Computed values

With DFT (r2SCAN), we obtain for cleavage through a sheet of interstitial H in the (100) plane of monoclinic gallia (Ga2O3) (space group C2/m) (β-gallia-type structure, axes b < c < a, β = 104°, 5.64 H per nm² or 1 per primitive cell of the plane, neutral cell, cut between atomic planes 1.83 Å apart, with O outermost on both sides, with H on the relaxed surface after cleaving) a Bader charge of H of 0.60 e, a shortest H-O distance of 0.976 Å and a height of H above the outermost host atom of 0.95 Å.

With DFT (r2SCAN), we obtain for cleavage through a sheet of interstitial H in the (111) plane of cubic copper (Cu) (space group Fm-3m) (2.01 H per nm² or 1 per 9 primitive cells of the plane, neutral cell, cut between atomic planes 2.06 Å apart, with H in the crystal before cleaving) a Bader charge of H of -0.27 e, a shortest H-Cu distance of 1.827 Å and an expansion normal to the sheet of 0.02 Å.